formula, symmetry, system, method, density of electronic states g(E) within roughly 0.4 eV on either side of the Fermi level [states/eV per atom]
Al6GaP3As4, P-1, "neutral antisite Ga on the As sublattice (next to 4 Al and 2 Ga), supercell of 28 atoms", r2SCAN+SOC, 0.270